Computed values

Calculations on WC-type NbN (space group P-6m2) (+0.75% biaxial strain in the (0001) plane) with LDA yield a lowest optical phonon at the zone centre (negative if imaginary) of 533.3 cm⁻¹. Calculations on K2LiFeH6 (space group P4/mmm, #123) with PBEsol yield a lowest optical phonon at the zone centre (negative if imaginary) of 107.7 cm⁻¹. With LDA, we obtain for Sn4S2SeTe (space group Pm, #6) a computed band gap of 0.39 eV. With PBE, we obtain for MoReTe4 (space group P-6m2, #187) (3 GPa) a magnetic moment of 0.14 μB per atom. Calculations on CoNi3Al8 (space group P4/mmm) with LDA yield a volume of 14.5 Å³ per atom. With HSE06, we obtain for Ba2TiSnO6 (space group P4/mmm, #123) a computed smallest direct gap of 4.361 eV. With vdW-DF-C09, we obtain for NiAs-type TiS (+3% uniaxial strain parallel to [11-20]) a lowest optical phonon at the zone centre (negative if imaginary) of 243.3 cm⁻¹. With MACE-MPA-0 (machine-learned potential), we obtain for TaWCo6 (space group P-6m2, #187) (under biaxial strain of -0.75% in the (0001) plane) a volume of 11.8 Å³ per atom. Calculations on Co5Rh (space group Pmm2) with r2SCAN yield a magnetic moment of 1.64 μB per atom. With PBEsol, we obtain for Li2InPb (space group Fm-3m, #225) (remark: without LO-TO splitting) a highest zone-center phonon of 278 cm⁻¹. With MACE-MPA-0 (machine-learned potential), we obtain for Gd2SSe2 (space group P-6m2, #187) (remark: without LO-TO splitting) a highest zone-center phonon of 344 cm⁻¹. With LDA, we obtain for Al2SeTe2 (space group R-3m, #166) a volume of 24.6 Å³ per atom.